Calculated properties

According to r²SCAN, an O atom (bonded to 1 In and 2 Ga; 3.23 Å from the defect) at an O vacancy (charge +2; the missing O was bonded to 3 In; nearest metals In at 2.4 Å, In at 2.6 Å, In at 2.8 Å, In at 2.8 Å and Ga at 2.9 Å) in amorphous In-Ga oxide (In:Ga = 3:1) (remark: not checked against measurements; a learned potential made the glass; without the cell's charged background, about 0.2 eV higher per unit of positive charge; with the core hole its sign may differ) has an initial-state contribution to the O 1s binding energy shift from the average over O atoms in the defect-free film of 0.52 eV and a defect-induced initial-state shift in the O 1s binding energy of the same atom of -0.09 eV.

At the r²SCAN level, an O atom (neighbours Zn at 2.04 Å (which has 4 O), Zn at 2.09 Å (4 O), In at 2.11 Å (5 O), In at 2.15 Å (6 O)) in amorphous In-Zn oxide (In:Zn = 1:2) (defect-free, quenched sample 3) (remark: not checked against measurements; a learned potential made the glass) shows an initial-state contribution to the O 1s binding energy shift from the average over O atoms in the defect-free film of 0.13 eV.

At the r²SCAN level, an O atom (bonded to 2 In and 2 Zn; 3.34 Å from the defect) at interstitial H (charge +1; as a hydroxyl; nearest metals Zn at 2.4 Å, In at 2.7 Å, In at 2.7 Å, In at 2.8 Å and Zn at 2.9 Å) in amorphous In-Ga-Zn oxide (In:Ga:Zn = 2:1:2) (remark: not checked against measurements; a learned potential made the glass; without the cell's charged background, about 0.2 eV higher per unit of positive charge; with the core hole its sign may differ) shows an initial-state contribution to the O 1s binding energy shift from the average over O atoms in the defect-free film of -0.02 eV and a defect-induced initial-state shift in the O 1s binding energy of the same atom of -0.10 eV.

At the r²SCAN level, an O atom (bonded to 2 In and 1 Ga; 3.20 Å from the defect) at an O vacancy holding one H (charge +1; as H on metal; the missing O was bonded to 4 In; nearest metals In at 2.2 Å, In at 2.2 Å, In at 2.4 Å, In at 2.6 Å and In at 3.6 Å) in amorphous In-Ga oxide (In:Ga = 2:1) (remark: not checked against measurements; a learned potential made the glass; without the cell's charged background, about 0.2 eV higher per unit of positive charge; with the core hole its sign may differ) shows an initial-state contribution to the O 1s binding energy shift from the average over O atoms in the defect-free film of -0.41 eV and a defect-induced initial-state shift in the O 1s binding energy of the same atom of 0.14 eV.

According to r²SCAN, an O atom (neighbours Ga at 1.88 Å (which has 4 O), Ga at 1.90 Å (4 O), Ga at 1.95 Å (2 O); 3.16 Å from the defect) at an O vacancy holding one H (charge -1; as H on metal; the missing O was bonded to 3 Ga; nearest metals Ga at 1.5 Å, Ga at 2.1 Å, Ga at 2.4 Å, Ga at 3.7 Å and Ga at 3.8 Å) in amorphous In-Ga-Zn oxide (In:Ga:Zn = 1:4:1) (remark: not checked against measurements; a learned potential made the glass; metals trap two of the electrons, and in HSE06 such forms are almost never as stable as charge +1; without the cell's charged background, about 0.2 eV higher per unit of positive charge; with the core hole its sign may differ) has an initial-state contribution to the O 1s binding energy shift from the average over O atoms in the defect-free film of 0.30 eV and a defect-induced initial-state shift in the O 1s binding energy of the same atom of 0.69 eV.

At the r²SCAN level, an O atom (bonded to 3 Ga; 3.45 Å from the defect) at an O vacancy (charge +2; the missing O was bonded to 2 Ga and 1 Zn; nearest metals Ga at 1.8 Å, Zn at 2.3 Å, Ga at 2.4 Å, Ga at 3.1 Å and Ga at 3.1 Å) in amorphous gallium zinc oxide with an atomic Ga:Zn ratio of 2:1 (remark: not checked against measurements; a learned potential made the glass; without the cell's charged background, about 0.2 eV higher per unit of positive charge; with the core hole its sign may differ) shows an initial-state contribution to the O 1s binding energy shift from the average over O atoms in the defect-free film of 0.40 eV and a defect-induced initial-state shift in the O 1s binding energy of the same atom of -0.18 eV.

At the r²SCAN level, an O atom (neighbours Ga at 1.86 Å (which has 4 O), Ga at 1.86 Å (4 O), In at 2.19 Å (5 O); 3.72 Å from the defect) at an O vacancy (charge 0; the missing O was bonded to 1 In and 2 Ga; nearest metals Ga at 1.6 Å, In at 1.7 Å, Ga at 1.9 Å, Ga at 3.0 Å and Ga at 3.4 Å) in amorphous indium gallium oxide with an atomic In:Ga ratio of 1:2 (remark: not checked against measurements; a learned potential made the glass; with the core hole its sign may differ) shows an initial-state contribution to the O 1s binding energy shift from the average over O atoms in the defect-free film of 0.20 eV and a defect-induced initial-state shift in the O 1s binding energy of the same atom of 0.82 eV.

At the r²SCAN level, an O atom (bonded to 1 Ga and 3 Zn; 3.97 Å from the defect) at an O vacancy holding one H (charge +1; as H on metal; the missing O was bonded to 2 In and 2 Zn; nearest metals Zn at 1.9 Å, In at 2.0 Å, Zn at 2.3 Å, In at 2.4 Å and Ga at 3.4 Å) in amorphous InGaZnO4 quenched at 3 K/ps (remark: not checked against measurements; a learned potential made the glass; without the cell's charged background, about 0.2 eV higher per unit of positive charge; with the core hole its sign may differ) shows an initial-state contribution to the O 1s binding energy shift from the average over O atoms in the defect-free film of 0.42 eV and a defect-induced initial-state shift in the O 1s binding energy of the same atom of 0.09 eV.

According to r²SCAN, an O atom (bonded to 2 Ga and 1 Zn; 3.01 Å from the defect) at an O vacancy holding one H (charge +1; as H on metal; the missing O was bonded to 1 Ga and 3 Zn; nearest metals Zn at 1.9 Å, Zn at 1.9 Å, Ga at 2.4 Å, Zn at 3.0 Å and Ga at 3.4 Å) in amorphous In-Ga-Zn oxide (In:Ga:Zn = 1:3:2) (remark: not checked against measurements; a learned potential made the glass; without the cell's charged background, about 0.2 eV higher per unit of positive charge; with the core hole its sign may differ) has an initial-state contribution to the O 1s binding energy shift from the average over O atoms in the defect-free film of 0.10 eV and a defect-induced initial-state shift in the O 1s binding energy of the same atom of -0.12 eV.

According to r²SCAN, an O atom (bonded to 2 In and 1 Zn; 2.76 Å from the defect) at interstitial H (charge -1; as a hydroxyl; nearest metals Zn at 2.5 Å, Zn at 2.5 Å, Zn at 2.7 Å, Ga at 2.8 Å and In at 3.1 Å) in amorphous In-Ga-Zn oxide (In:Ga:Zn = 1:1:2) (remark: not checked against measurements; a learned potential made the glass; it may ionize in a larger cell; metals trap two of the electrons, and in HSE06 such forms are almost never as stable as charge +1; includes a lasting rearrangement of the glass; without the cell's charged background, about 0.2 eV higher per unit of positive charge; with the core hole its sign may differ) has an initial-state contribution to the O 1s binding energy shift from the average over O atoms in the defect-free film of -0.45 eV and a defect-induced initial-state shift in the O 1s binding energy of the same atom of -0.18 eV.

At the r²SCAN level, an O atom (bonded to 3 Ga; 2.48 Å from the defect) at an O vacancy holding one H (charge -1; as H on metal; the missing O was bonded to 1 In, 1 Ga and 1 Zn; nearest metals Ga at 1.8 Å, Zn at 2.1 Å, In at 2.6 Å, Zn at 3.0 Å and Ga at 3.2 Å) in amorphous mixed oxide of indium, gallium and zinc in the atomic proportions 1:2:1 (remark: not checked against measurements; a learned potential made the glass; it may ionize in a larger cell; metals trap two of the electrons, and in HSE06 such forms are almost never as stable as charge +1; without the cell's charged background, about 0.2 eV higher per unit of positive charge; with the core hole its sign may differ) shows an initial-state contribution to the O 1s binding energy shift from the average over O atoms in the defect-free film of 0.71 eV and a defect-induced initial-state shift in the O 1s binding energy of the same atom of 0.01 eV.

At the r²SCAN level, an O atom (bonded to 1 Ga and 2 Zn; 3.88 Å from the defect) at an O vacancy holding two H (charge +2; as one H on metal and a hydroxyl; the missing O was bonded to 3 In and 1 Zn; nearest metals In at 2.1 Å, In at 2.1 Å, Zn at 2.5 Å, In at 2.6 Å and Zn at 3.2 Å) in amorphous In-Ga-Zn oxide (In:Ga:Zn = 2:1:3) (remark: not checked against measurements; a learned potential made the glass; without the cell's charged background, about 0.2 eV higher per unit of positive charge; with the core hole its sign may differ) shows an initial-state contribution to the O 1s binding energy shift from the average over O atoms in the defect-free film of -0.06 eV and a defect-induced initial-state shift in the O 1s binding energy of the same atom of 0.08 eV.

According to r²SCAN, an O atom (bonded to 1 In and 3 Zn; 2.56 Å from the defect) at interstitial H (charge -1; as H on metal; nearest metals Zn at 2.0 Å, In at 2.0 Å, Zn at 2.0 Å, Zn at 2.3 Å and Zn at 3.1 Å) in amorphous In-Zn oxide (In:Zn = 2:1) (remark: not checked against measurements; a learned potential made the glass; it may ionize in a larger cell; usually not the lowest form at this charge; without the cell's charged background, about 0.2 eV higher per unit of positive charge; with the core hole its sign may differ) has an initial-state contribution to the O 1s binding energy shift from the average over O atoms in the defect-free film of -0.18 eV and a defect-induced initial-state shift in the O 1s binding energy of the same atom of -0.09 eV.

According to r²SCAN, an O atom (bonded to 3 Ga; 2.44 Å from the defect) at interstitial H (charge -1; as H on metal; nearest metals Ga at 1.6 Å, Ga at 1.9 Å, Ga at 2.9 Å, Ga at 3.0 Å and Ga at 3.4 Å) in amorphous Ga2O3 (remark: not checked against measurements; a learned potential made the glass; usually not the lowest form at this charge; includes a lasting rearrangement of the glass; without the cell's charged background, about 0.2 eV higher per unit of positive charge; with the core hole its sign may differ) has an initial-state contribution to the O 1s binding energy shift from the average over O atoms in the defect-free film of -0.49 eV and a defect-induced initial-state shift in the O 1s binding energy of the same atom of -0.43 eV.

At the r²SCAN level, an O atom (bonded to 2 Ga and 2 Zn; 3.99 Å from the defect) at interstitial H (charge +1; as a hydroxyl; nearest metals Ga at 2.4 Å, Ga at 2.5 Å, Ga at 2.9 Å, Ga at 3.0 Å and Ga at 3.0 Å) in amorphous gallium zinc oxide with an atomic Ga:Zn ratio of 5:1 (remark: not checked against measurements; a learned potential made the glass; without the cell's charged background, about 0.2 eV higher per unit of positive charge; with the core hole its sign may differ) shows an initial-state contribution to the O 1s binding energy shift from the average over O atoms in the defect-free film of 0.55 eV and a defect-induced initial-state shift in the O 1s binding energy of the same atom of 0.43 eV.

According to r²SCAN, an O atom (bonded to 2 In, 1 Ga and 1 Zn; to 1 In, 1 Ga and 1 Zn without the defect; 3.19 Å from the defect) at interstitial H (charge +1; as a hydroxyl; nearest metals Ga at 2.3 Å, In at 2.7 Å, In at 2.7 Å, In at 2.9 Å and In at 2.9 Å) in amorphous mixed oxide of indium, gallium and zinc in the atomic proportions 3:1:2 (remark: not checked against measurements; a learned potential made the glass; includes a lasting rearrangement of the glass; without the cell's charged background, about 0.2 eV higher per unit of positive charge; with the core hole its sign may differ) has an initial-state contribution to the O 1s binding energy shift from the average over O atoms in the defect-free film of -0.34 eV and a defect-induced initial-state shift in the O 1s binding energy of the same atom of -0.11 eV.

According to r²SCAN, an O atom (bonded to 4 Zn; 2.66 Å from the defect) at an O vacancy with one H 2.5 Å away (charge -1; as H on metal; the missing O was bonded to 1 In and 3 Zn; the metals nearest to the vacant site are Zn at 1.5 Å, Zn at 1.7 Å, In at 2.1 Å, Zn at 2.1 Å and Zn at 3.1 Å) in amorphous indium zinc oxide with an atomic In:Zn ratio of 1:3 (remark: not checked against measurements; a learned potential made the glass; it may ionize in a larger cell; metals trap two of the electrons, and in HSE06 such forms are almost never as stable as charge +1; without the cell's charged background, about 0.2 eV higher per unit of positive charge; with the core hole its sign may differ) has an initial-state contribution to the O 1s binding energy shift from the average over O atoms in the defect-free film of -0.10 eV and a defect-induced initial-state shift in the O 1s binding energy of the same atom of 0.26 eV.

According to r²SCAN, an O atom (bonded to 1 In and 2 Ga; 2.65 Å from the defect) at interstitial H (charge -1; as H on metal; nearest metals Ga at 1.5 Å, Ga at 1.7 Å, Ga at 2.9 Å, In at 3.0 Å and In at 3.3 Å) in amorphous indium gallium oxide with an atomic In:Ga ratio of 1:1 (remark: not checked against measurements; a learned potential made the glass; usually not the lowest form at this charge; without the cell's charged background, about 0.2 eV higher per unit of positive charge; with the core hole its sign may differ) has an initial-state contribution to the O 1s binding energy shift from the average over O atoms in the defect-free film of -0.26 eV and a defect-induced initial-state shift in the O 1s binding energy of the same atom of -0.34 eV.

At the r²SCAN level, an O atom (bonded to 1 Ga and 3 Zn; 3.12 Å from the defect) at an O vacancy holding one H (charge +1; as H on metal; the missing O was bonded to 2 Ga and 1 Zn; nearest metals Ga at 1.7 Å, Ga at 1.7 Å, Zn at 2.6 Å, Ga at 3.5 Å and Zn at 3.5 Å) in amorphous mixed oxide of indium, gallium and zinc in the atomic proportions 2:3:1 (remark: not checked against measurements; a learned potential made the glass; includes a lasting rearrangement of the glass; without the cell's charged background, about 0.2 eV higher per unit of positive charge; with the core hole its sign may differ) shows an initial-state contribution to the O 1s binding energy shift from the average over O atoms in the defect-free film of 0.59 eV and a defect-induced initial-state shift in the O 1s binding energy of the same atom of -0.01 eV.

At the r²SCAN level, an O atom (bonded to 4 In; 2.38 Å from the defect) at an O vacancy holding one H (charge +1; as H on metal; the missing O was bonded to 3 In; nearest metals In at 1.9 Å, In at 2.1 Å, In at 2.3 Å, In at 3.1 Å and Ga at 3.3 Å) in amorphous mixed oxide of indium, gallium and zinc in the atomic proportions 2:1:1 (remark: not checked against measurements; a learned potential made the glass; without the cell's charged background, about 0.2 eV higher per unit of positive charge; with the core hole its sign may differ) shows an initial-state contribution to the O 1s binding energy shift from the average over O atoms in the defect-free film of 0.38 eV and a defect-induced initial-state shift in the O 1s binding energy of the same atom of 0.69 eV.

At the r²SCAN level, an O atom (bonded to 2 Ga and 1 Zn; 2.84 Å from the defect) at interstitial H (charge -1; as a hydroxyl; nearest metals Ga at 2.4 Å, Zn at 2.5 Å, Zn at 2.5 Å, Ga at 2.8 Å and Ga at 3.0 Å) in amorphous Ga-Zn oxide (Ga:Zn = 1:1) (remark: not checked against measurements; a learned potential made the glass; metals trap two of the electrons; without the cell's charged background, about 0.2 eV higher per unit of positive charge; with the core hole its sign may differ) shows an initial-state contribution to the O 1s binding energy shift from the average over O atoms in the defect-free film of -0.27 eV and a defect-induced initial-state shift in the O 1s binding energy of the same atom of -0.04 eV.

At the r²SCAN level, an O atom (neighbours Ga at 1.81 Å (which has 4 O), In at 2.07 Å (5 O), In at 2.13 Å (6 O); 3.73 Å from the defect) at an O vacancy (charge 0; the missing O was bonded to 2 In, 1 Ga and 1 Zn; nearest metals Ga at 1.5 Å, In at 2.1 Å, In at 2.6 Å, Zn at 2.9 Å and Zn at 3.0 Å) in amorphous mixed oxide of indium, gallium and zinc in the atomic proportions 3:2:1 (remark: not checked against measurements; a learned potential made the glass; with the core hole its sign may differ) shows an initial-state contribution to the O 1s binding energy shift from the average over O atoms in the defect-free film of -0.27 eV and a defect-induced initial-state shift in the O 1s binding energy of the same atom of -0.42 eV.

At the r²SCAN level, an O atom (neighbours Ga at 1.81 Å (which has 4 O), In at 2.10 Å (5 O), In at 2.16 Å (6 O)) in amorphous mixed oxide of indium, gallium and zinc in the atomic proportions 5:1:3 (quenched sample no. 5, free of defects) (remark: not checked against measurements; a learned potential made the glass) shows an initial-state contribution to the O 1s binding energy shift from the average over O atoms in the defect-free film of 0.04 eV.

According to r²SCAN, an O atom (bonded to 3 In; 3.79 Å from the defect) at interstitial H (charge -1; as a hydroxyl; nearest metals In at 2.7 Å, In at 2.7 Å, In at 2.7 Å, In at 2.8 Å and Ga at 3.1 Å) in amorphous In-Ga-Zn oxide (In:Ga:Zn = 3:1:1) (remark: not checked against measurements; a learned potential made the glass; metals trap two of the electrons, and in HSE06 such forms are almost never as stable as charge +1; includes a lasting rearrangement of the glass; without the cell's charged background, about 0.2 eV higher per unit of positive charge; with the core hole its sign may differ) has an initial-state contribution to the O 1s binding energy shift from the average over O atoms in the defect-free film of 0.10 eV and a defect-induced initial-state shift in the O 1s binding energy of the same atom of 0.05 eV.

According to r²SCAN, an O atom (bonded to 2 In and 2 Ga; 3.84 Å from the defect) at an O vacancy holding two H (charge +2; as one H on metal and a hydroxyl; the missing O was bonded to 3 Ga; nearest metals Ga at 1.9 Å, Ga at 1.9 Å, Ga at 3.1 Å, Ga at 3.8 Å and Ga at 3.9 Å) in amorphous indium gallium oxide with an atomic In:Ga ratio of 1:5 (remark: not checked against measurements; a learned potential made the glass; without the cell's charged background, about 0.2 eV higher per unit of positive charge; with the core hole its sign may differ) has an initial-state contribution to the O 1s binding energy shift from the average over O atoms in the defect-free film of 0.47 eV and a defect-induced initial-state shift in the O 1s binding energy of the same atom of 0.27 eV.

At the r²SCAN level, interstitial H (charge -1) in amorphous mixed oxide of indium, gallium and zinc in the atomic proportions 4:1:1 (remark: not checked against measurements; a learned potential made the glass; without the cell's charged background, about 0.2 eV higher per unit of positive charge; with the core hole its sign may differ; some sites aren't minima in HSE06; some sites include a lasting rearrangement of the glass; most sites probably have a lower form) shows a mean of 28 per-site averages of the initial-state O 1s XPS binding energy shift for oxygen within 4 Å of the defect, with respect to the same atoms in its absence of -0.06 eV, an initial-state ΔEB(O 1s) (mean for the defect's O neighbors within 4 Å, referenced to the same atoms in the defect-free cell, lowest of 28 sites) of -0.23 eV and an initial-state O 1s binding energy shift (averaged over O atoms within 4 Å of the defect, relative to the same atoms in the defect-free structure, maximum of 28 sites) of 0.30 eV.

At the r²SCAN level, an O atom (bonded to 2 In and 2 Zn; 3.31 Å from the defect) at an O vacancy (charge +2; the missing O was bonded to 2 In and 1 Zn; nearest metals Zn at 2.3 Å, In at 2.3 Å, In at 2.5 Å, Zn at 3.0 Å and Zn at 3.1 Å) in amorphous indium zinc oxide with an atomic In:Zn ratio of 5:1 (remark: not checked against measurements; a learned potential made the glass; without the cell's charged background, about 0.2 eV higher per unit of positive charge; with the core hole its sign may differ) shows an initial-state contribution to the O 1s binding energy shift from the average over O atoms in the defect-free film of 0.14 eV and a defect-induced initial-state shift in the O 1s binding energy of the same atom of 0.38 eV.

At the r²SCAN level, an O atom (of a hydroxyl; neighbours Ga at 1.87 Å (which has 4 O), Zn at 2.03 Å (4 O); H at 0.976 Å; 0.98 Å from the defect) at interstitial H (charge -1; as a hydroxyl; nearest metals Ga at 2.3 Å, Zn at 2.4 Å, Ga at 2.6 Å, Ga at 2.7 Å and Zn at 2.8 Å) in amorphous gallium zinc oxide with an atomic Ga:Zn ratio of 1:2 (remark: not checked against measurements; a learned potential made the glass; it may ionize in a larger cell; metals trap two of the electrons, and in HSE06 such forms are almost never as stable as charge +1; without the cell's charged background, about 0.2 eV higher per unit of positive charge; with the core hole its sign may differ) shows an initial-state contribution to the O 1s binding energy shift from the average over O atoms in the defect-free film of 0.63 eV and a defect-induced initial-state shift in the O 1s binding energy of the same atom of 0.24 eV.